Simulation summary

the aqueous oxidation of the Si-Ge bond of SiH(OH)2-GeH3 (a cluster model of SiGe) by H2O2 with NH3 (3 further explicit waters, etchant at 1 mol/L, its parts already together, multistep oxidation) was studied in r2SCAN-D4/SMD//B3LYP-D4 (remark: this method missed its lab check), where its Gibbs energy of the reactant complex relative to the separated reactants (25 °C) equals 9.0 kJ/mol, its Gibbs energy of the first transition state relative to the separated reactants (Si-O forms and H transfer, 25 °C) equals 33.4 kJ/mol, its Gibbs energy of the intermediate relative to the separated reactants (adduct, 25 °C) equals 20.8 kJ/mol, its Gibbs energy of the second transition state relative to the separated reactants (Ge-O forms, Si-Ge breaks, O-O breaks and 2 H transfers, 25 °C) equals 9.0 kJ/mol and its Gibbs energy of the product complex relative to the separated reactants (25 °C) equals -445.8 kJ/mol.
Within HSE06 on r2SCAN+rVV10 geometries, 2H-WSe2 (P63/mmc) with Te on 2.08% of the Se sites (6.7×10²⁰ cm⁻³) (bulk layered crystal, periodic array of neutral dopants, at the undoped r2SCAN+rVV10 lattice, no spin-orbit coupling) (remark: not checked against measurements) is found to have a dopant scattering potential for electrons (rms matrix element times cell volume, between states 0.64 Å⁻¹ apart and 0.01 eV from the band edge) of 16 eV Å³.
An O atom (bonded to 3 Zn; 3.26 Å from the defect) at an O vacancy holding one H (charge +1; as H on metal; the missing O was bonded to 5 Zn; nearest metals Zn at 1.9 Å, Zn at 2.3 Å, Zn at 2.3 Å, Zn at 2.4 Å and Zn at 2.7 Å) in amorphous ternary oxide containing gallium and zinc in a mole ratio of 1 to 5 was studied in LAK on r2SCAN geometries (remark: such values missed their lab check; a learned potential made the glass), where its quadrupole coupling C_Q of ¹⁷O equals 3.42 MHz.
the gas-phase dissociative ionization e⁻ + WO2(NEt2)2 → WO(NEt2)2 + O⁺ + 2 e⁻ was studied in PBE0-D3(BJ)//ωB97X-D3(BJ) (remark: not checked against measurements), where its thermochemical threshold energy at 0 K equals 21.00 eV.
The Si_Hf-Si_Hf associate in ferroelectric orthorhombic hafnium dioxide (charge -1, spin 1/2, about C1 symmetry, nucleus: Si with 3 O at 1.65 to 1.69 Å, part of the defect and with the most spin) was studied in PBEsol on HSE06 geometries (remark: this charge is never the stable one; the electron may be partly the host's own; the isotropic part lacks core polarization), where its isotropic ²⁹Si hyperfine coupling a equals -1415 MHz and its axial ²⁹Si hyperfine coupling b (A∥ = a + 2b) equals -54.2 MHz.
a freestanding ZrO2 membrane with (010) faces and 6 cation layers, derived from the polar oIII polymorph (Pca2_1) (polar axis c, bare 2×1 supercell (54 Å²), 1 La_Zr and 1 H_i in the outermost cation layer) was studied in r2SCAN+rVV10 (remark: not checked against measurements), where its solution energy (taking up hexagonal La2O3 and H2O and giving off monoclinic ZrO2) equals -2.185 eV per La and its change on doping in the vacuum-level step (face near the dopants minus far face) equals -1.68 eV.
the reaction Al(CH3)2Cl* → Al(CH3)Cl* + CH3* on Al/Sc-terminated Al3Sc(111) precovered with 7.7 Br per nm² (1.16 nm² cell) was studied in harmonic transition-state theory on r2SCAN+rVV10//rev-vdW-DF2 (remark: the same calculation in rev-vdW-DF2 missed its lab check on clean surfaces' barriers; may be too fast, as any rise to the separated fragments isn't counted), where its log10 of the forward rate constant in s⁻¹ (200 °C) equals -8.1, its log10 of the forward rate constant in s⁻¹ (300 °C) equals -5.0, its log10 of the forward rate constant in s⁻¹ (400 °C) equals -2.7 and its log10 of the reaction probability per collision from the gas (300 °C, if the layer doesn't block it) equals -17.4.
Within HISS, an interfacial O-vacancy–NH complex at the orthorhombic Hf0.5Zr0.5O2(100)/amorphous Al2O3 interface (z = 0.7 Å into amorphous Al2O3, with z = 0 at interface 1) (remark: one site in one model; the same calculation in HSE06 missed its lab check) is found to have a transition level above valence band of orthorhombic Hf0.5Zr0.5O2 (+2/+1) of 2.42 eV and a transition level above valence band of orthorhombic Hf0.5Zr0.5O2 (+1/0) of 2.62 eV.
gaseous ZnMe(nPr) (name: methyl(propyl)zinc) was studied in binary-encounter-Bethe (BEB) theory on G0W0 levels//ωB97X-D3(BJ) (remark: not checked against measurements), where its total electron-impact ionization cross section at 10 eV equals 0.150 Å², its total electron-impact ionization cross section at 12 eV equals 0.585 Å², its total electron-impact ionization cross section at 15 eV equals 2.23 Å², its total electron-impact ionization cross section at 20 eV equals 5.59 Å², its total electron-impact ionization cross section at 30 eV equals 10.5 Å² and its total electron-impact ionization cross section at 50 eV equals 14.5 Å².
Within harmonic transition-state theory on RPBE//rev-vdW-DF2, Ru(acac)3* -> Ru(acac)2* + acac* on Ru(0001), CH3 precoverage 5.0 per nm² (1.59 nm² cell, acac: acetylacetonate) (remark: the barrier may be too high, as the path starts above the reactants' lowest state; a lower path may have been missed; may be too fast, as any rise to the separated fragments isn't counted; the reactant is unbound in this method, so this means little) is found to have a log10 of the forward rate constant in s⁻¹ (200 °C) of -5.5, a log10 of the forward rate constant in s⁻¹ (300 °C) of -1.9 and a log10 of the forward rate constant in s⁻¹ (400 °C) of 0.6.
A Sc_C center in silicon carbodiimide nitride (Si2CN4) (Aea2, orthorhombic) (each chemical potential set to the energy per atom of the pure element) was studied in rev-vdW-DF2 with HSE06 band edges (remark: not converged with the cell's size; not checked against measurements), where its formation energy with Fermi level in mid gap equals 0.25 eV and its most stable charge with Fermi level in mid gap equals -1 e.
Within RPBE ΔSCF on r2SCAN+rVV10 geometries, a surface Ir atom (bonded to 9 Ir, and to Cu of the adsorbate; level with the adsorbate-free surface's top heavy atom; one of 3 alike) beside the adsorbed product of the step Cu(acac)2 → Cu(acac)* + acac* on clean Ir(111) surface (adsorbed at a surface density of 0.98 × 10¹⁴ per cm²) (remark: its lab check passed, but had no case like this; the product may have lower forms) is found to have a core-level Ir 4f7/2 binding energy (from the Fermi level, calibrated to one measured line) of 60.37 eV and a core-level Ir 4f7/2 binding-energy shift (relative to the substrate's own line) of -0.44 eV.
The reaction Hf* + 4 F* + CH3SH(g) → Hf vacancy + HfF3(SCH3)(g) + HF(g) at a top Hf atom (originally bonded to 6 F; already out on the surface, 6.3 Å from its lattice site) on fluorinated monoclinic HfO2(-111), with 18.3 F per nm² (in a rebuilt form of the surface, 1.31 nm² cell) was studied in r2SCAN+rVV10 (remark: this method missed its lab check on which materials etch; the surface has many rebuilt forms, and lower ones may exist; the surface is metastable, as it has a lower form), where its overall reaction energy per atom removed equals 3.51 eV.
Within PBEsol on HSE06 geometries, Pb on Si's site in β-Si3N4 (P63/m) (charge -1, spin 1/2, about Cs symmetry) (remark: this charge is never the stable one) is found to have a net spin on all the N atoms of 0.64 electrons, a net spin on all the Pb atoms of 0.27 electrons and a net spin on all the Si atoms of 0.09 electrons.
Within r2SCAN ΔSCF on r2SCAN+rVV10 geometries, a Ru atom (in C10H9Ru; bonded to 10 C, and to Pt of the surface) of the adsorbed product of the step RuCp2 → C10H9Ru* + H* (RuCp2 dissociates at a C-H bond of a ring) on (111) surface of platinum with 25% of its fcc hollows occupied by oxygen in a 2×2 superstructure (adsorbed at a surface density of 0.94 × 10¹⁴ per cm²) (remark: its lab check passed, but had no case like this; the program warned about the relaxation's electronic state; its calibration, in a metal, may not carry over; the product may have lower forms; less sure for a transition metal in a compound) is found to have a core-level Ru 3d5/2 binding energy (from the Fermi level, calibrated to one measured line) of 280.52 eV.
Within optB88-vdW//rev-vdW-DF2, the reaction Me-amd* → CH3NC(CH3)NCH2* + H* on Al-terminated NiAl(100) (Me-amd: N,N'-dimethylacetamidinate) (remark: the same calculation in rev-vdW-DF2 missed its lab check) is found to have an activation barrier from the adsorbed reactant of 0.74 eV.
Cl trapped at a vacancy of N in Nb4N3 (I4/mmm) (the lowest of the inequivalent N sites, Cl next to 6 Nb and 8 N, including the vacancy's formation, Cl taken from Cl2 gas, removed N referred to the pure element) was studied in PBEsol on rescaled r2SCAN geometries (remark: not checked against measurements), where its solution energy (without zero-point energy) equals 4.19 eV and its solution energy (with zero-point energy from r2SCAN) equals 4.23 eV.
the aqueous equilibrium [Ni(C2H4NO2)2(H2O)2] + C2H4NO2⁻ ⇌ [Ni(C2H4NO2)3]⁻ + 2 H2O (ligand, in any protonation state: glycinate) was studied in ωB97M-V/SMD//B3LYP-D4 with no outer waters (remark: this method missed its lab check; the method's mean absolute error on like measurements is 9.3 log units), where its log10 of the binding constant at 25 °C equals 9.5 and its standard Gibbs energy of reaction at 25 °C equals -54.5 kJ/mol.
Within CCSD(T)//ωB97X-D3(BJ), the gas-phase dissociative electron attachment e⁻ + BMe2(CH2SiMe3) → BMe2 + CH2SiMe3⁻ (remark: not checked against measurements) is found to have a thermochemical threshold energy at 0 K of 3.60 eV.
Within transition-state theory on r2SCAN+rVV10, the etch step *GaF + HCl(g) → *GaF-Cl + H (on 1 N) (HCl splitting its H-Cl bond) on (10-10) face of GaN with one F adsorbed on each topmost Ga site and one H on each topmost N site (A_cell = 0.99 nm²) (remark: not checked against measurements) is found to have a log10 of the rate of crossing the barrier in s⁻¹ (from the gas at 1 Torr, per free site, 25 °C) of -30.6, a log10 of the rate of crossing the barrier in s⁻¹ (from the gas at 1 Torr, per free site, 250 °C) of -16.5, a log10 of the rate of crossing the barrier in s⁻¹ (from the gas at 1 Torr, per free site, 600 °C) of -8.8, a log10 of the rate constant of crossing the barrier in s⁻¹ (from the adsorbed state, 25 °C) of -29.1, a log10 of the rate constant of crossing the barrier in s⁻¹ (from the adsorbed state, 250 °C) of -11.7 and a log10 of the rate constant of crossing the barrier in s⁻¹ (from the adsorbed state, 600 °C) of -2.5.
An O atom (bonded to 1 Ga and 2 Zn; 3.28 Å from the defect) at an O vacancy holding two H (charge +2; as one H on metal and a hydroxyl; the missing O was bonded to 2 Ga and 1 Zn; nearest metals Zn at 1.7 Å, Ga at 1.8 Å, Ga at 3.0 Å, Ga at 3.1 Å and Ga at 3.6 Å) in amorphous ternary oxide containing gallium and zinc in a mole ratio of 1 to 1 was studied in r2SCAN (remark: such values missed their lab check; a learned potential made the glass; includes a lasting rearrangement of the glass), where its quadrupole coupling C_Q of ¹⁷O equals 4.11 MHz and its field-gradient asymmetry η equals 0.87.
the gas-phase dissociative electron attachment e⁻ + TaCl4Br → TaCl3Br⁻ + Cl was studied in CCSD(T)//ωB97X-D3(BJ) (remark: not checked against measurements; a ground state's spin is unsure), where its thermochemical threshold energy at 0 K equals 1.67 eV.
Within r2SCAN, polar orthorhombic (Pca21) Hf0.25Zr0.75O2 with Ca on 3.12% of the cation sites and compensating vacancies on 1.56% of the O sites (stress-free, one quasi-random Zr24Hf7CaO63 cell, uniform polarization reversal with the polar and spacer layers swapping roles) (remark: not checked against measurements) is found to have a switching barrier of 45.3 meV per formula unit, an energy of the reversed state relative to the start, with the dopants left in place of 15.9 meV per formula unit and a spontaneous polarization (half the charge switched along c) of 47.3 μC/cm².
Within B3LYP-D4/C-PCM with no outer waters, the aqueous [Ce(C3H6NO3)(H2O)6]²⁺ ion (capped square antiprismatic, doublet, ligand bound by 1 alcohol OH, 1 amine N and 1 carboxyl O, protonated at coordinated alcohol O; ligand, in any protonation state: L-serinate) is found to have a O-H bond length of the most positive H of 0.971 Å, a zero-point energy of 638.9 kJ/mol and a coordination number of Ce of 9.